First-principles data

| compound | system | functional | remark | result |
|---|---|---|---|---|
| the reaction Ni(CH2CHCH2)(Cp)* → Ni(cyclo[CCHCHCHCH])(CH2CHCH2)* + H* on Ni/Si-terminated NiSi(010) (axes b < a < c) | - | harmonic transition-state theory on r2SCAN+rVV10//rev-vdW-DF2 | the same calculation in rev-vdW-DF2 missed its lab check on barriers; an adsorbate's ring lies on the surface, and has nearly left its metal; the barrier may be far too high, as the path may not begin at the reactant's lowest pose | log10 of the backward rate constant in s⁻¹ (300 °C, per site at unit coverages) -5.0 |
| reaction IrF* → Ir* + F* on Si-terminated IrSi(011) (axes b < a < c) precovered with 5.1 F per nm² | A = 1.57 nm² | harmonic transition-state theory on r2SCAN+rVV10//rev-vdW-DF2 | the same calculation in rev-vdW-DF2 missed its lab check on clean surfaces' barriers; the surface itself rearranges; the layer rearranges into a higher form than its reference, and a lower one may exist; an adsorbed state may be short-lived | log10 of the backward rate constant in s⁻¹ (300 °C, per site at unit coverages) 10.7 |
| the reaction HCOOH* → COOH* + H* on Ru(10-15) precovered with 1.8 (EtCp) per nm² | 1.69 nm² cell | harmonic transition-state theory on optB88-vdW//rev-vdW-DF2 | the same calculation in rev-vdW-DF2 missed its lab check on clean surfaces' barriers; the saddle is mainly another motion than the bond's breaking | log10 of the backward rate constant in s⁻¹ (300 °C, per site at unit coverages) 5.7 |
| reaction HfCp(NH)Cl3* → Hf(HCl)CpNCl2* on Hf/N-terminated HfN(100) | - | harmonic transition-state theory on rev-vdW-DF2 | this method missed its lab check on barriers; an adsorbate's ring lies on the surface, and has nearly left its metal; probably too high; no saddle, and the path may rise further | log10 of the backward rate constant in s⁻¹ (300 °C) 9.7 |
| N2H4* dissociation to 2 NH2* on Rh(111) pre-covered with 11.9 F atoms/nm² | A = 1.01 nm² | harmonic transition-state theory on rev-vdW-DF2 | this method missed its lab check on clean surfaces' barriers; the layer rearranges into a higher form than its reference, and a lower one may exist | log10 of the backward rate constant in s⁻¹ (300 °C, per site at unit coverages) 1.4 |
| reaction SiH3CH3* → CH3* + SiH3* on Si-terminated MnP-type RhSi(011) (axes b < a < c) precovered with 8.8 Cl per nm² | A = 1.58 nm² | harmonic transition-state theory on optB88-vdW//rev-vdW-DF2 | the same calculation in rev-vdW-DF2 missed its lab check on clean surfaces' barriers; the saddle has no imaginary mode on a rigid slab | log10 of the backward rate constant in s⁻¹ (300 °C, per site at unit coverages) 2.1; log10 of the reaction probability per collision from the gas (300 °C, if the layer doesn't block it) -11.0 |
| the reaction CH3C(CH2)N* → CH3CN* + CH2* on Si-terminated CoSi2(111) precovered with 5.4 N per nm² | 1.12 nm² cell | harmonic transition-state theory on r2SCAN+rVV10//rev-vdW-DF2 | the same calculation in rev-vdW-DF2 missed its lab check on clean surfaces' barriers; the surface itself rearranges; the layer rearranges into a lower form than its reference; the layer has a lower arrangement that the search missed; the barrier may be too high, as the path starts above the reactants' lowest state; may include a further rebuilding of the surface; the layer is metastable | log10 of the backward rate constant in s⁻¹ (300 °C, per site at unit coverages) 0.4 |
| dissociation of adsorbed SiHCl3 into adsorbed SiHCl2 and Cl on the Si-terminated C54-TiSi2(111) surface precovered with 3.7 N(CH3)2/nm² | A = 1.36 nm² | harmonic transition-state theory on RPBE//rev-vdW-DF2 | the layer rearranges into a higher form than its reference, and a lower one may exist; the barrier may be too high, as the path starts above the reactants' lowest state; the surface itself rearranges; only an estimate, as no saddle converged | log10 of the backward rate constant in s⁻¹ (300 °C, per site at unit coverages) -3.8 |
| surface step WCl6* + Si* → WCl5* + SiCl* on the Si-terminated tetragonal WSi2(112) surface carrying 14.5 preadsorbed Si per nm² | A = 1.24 nm² | harmonic transition-state theory on r2SCAN+rVV10//rev-vdW-DF2 | the same calculation in rev-vdW-DF2 missed its lab check on clean surfaces' barriers; the surface itself rearranges; the layer rearranges into a lower form than its reference; the search may have missed a lower arrangement of the layer | log10 of the backward rate constant in s⁻¹ (300 °C, per site at unit coverages) -9.9 |
| dissociation of adsorbed CH3CH2I into adsorbed CH2CH2I and H on Mo(110) with 2.3 preadsorbed Cp ligands per nm² | A = 1.75 nm² | harmonic transition-state theory on rev-vdW-DF2 | this method missed its lab check on clean surfaces' barriers; an adsorbed state may be short-lived; the saddle is mainly another motion than the bond's breaking; further bonds break past the saddle | log10 of the backward rate constant in s⁻¹ (300 °C, per site at unit coverages) 12.8 |
| the reaction SiH2Cl2* → SiHCl2* + H* on Co/Si-terminated CoSi(100) precovered with 2.6 acac per nm² | 1.56 nm² cell, acac: acetylacetonate | harmonic transition-state theory on RPBE//rev-vdW-DF2 | - | log10 of the backward rate constant in s⁻¹ (300 °C, per site at unit coverages) 0.2 |
| the reaction Ni(PF3)2* → Ni(PF3)* + PF3* on Al-terminated Ni2Al3(10-11) | - | harmonic transition-state theory on RPBE//rev-vdW-DF2 | an adsorbate has partly split | log10 of the backward rate constant in s⁻¹ (300 °C, per site at unit coverages) -0.5 |
| O–H bond scission in adsorbed OH on Ir(211) with an O precoverage of 9.1 × 10^14 cm⁻² | A = 1.09 nm² | harmonic transition-state theory on RPBE//rev-vdW-DF2 | the layer rearranges into a lower form than its reference; the layer rearranges into a higher form than its reference, and a lower one may exist; the layer has a lower arrangement that the search missed; the search may have missed a lower arrangement of the layer | log10 of the backward rate constant in s⁻¹ (300 °C, per site at unit coverages) 8.4 |
| reaction MoO2Br2* + SiI3* → MoO2Br* + SiBrI3* on Si-terminated hexagonal MoSi2(10-11) | - | harmonic transition-state theory on optB88-vdW//rev-vdW-DF2 | the same calculation in rev-vdW-DF2 missed its lab check on barriers; the surface itself rearranges; close to its periodic image, so may depend on the cell's size; further bonds break past the saddle | log10 of the backward rate constant in s⁻¹ (300 °C, per site at unit coverages) 10.3 |
| reaction Al(CH3)3* → Al(CH3)2* + CH3* on Al-terminated γ-TiAl(110) precovered with 17.5 F per nm² | A = 1.37 nm² | harmonic transition-state theory on optB88-vdW//rev-vdW-DF2 | the same calculation in rev-vdW-DF2 missed its lab check on clean surfaces' barriers; the surface itself rearranges; the layer rearranges into a lower form than its reference; the layer has a lower arrangement that the search missed; the barrier may be too high, as the path starts above the reactants' lowest state; the search may have missed a lower arrangement of the layer; may include a further rebuilding of the surface | log10 of the backward rate constant in s⁻¹ (300 °C, per site at unit coverages) -5.1 |
| the reaction SiH3CH3* → SiH2CH3* + H* on Si-terminated TaSi2(10-12) precovered with 7.9 CH3 per nm² | 1.53 nm² cell | harmonic transition-state theory on r2SCAN+rVV10//rev-vdW-DF2 | the same calculation in rev-vdW-DF2 missed its lab check on clean surfaces' barriers; the surface itself rearranges; the layer rearranges into a higher form than its reference, and a lower one may exist; an adsorbed state may be short-lived; the layer has a lower arrangement that the search missed; counts from the reactant's rearranged layer; the top may be too high, as its layer is in a higher form than the reactant's; only an estimate, as no saddle converged | log10 of the backward rate constant in s⁻¹ (300 °C, per site at unit coverages) 6.1 |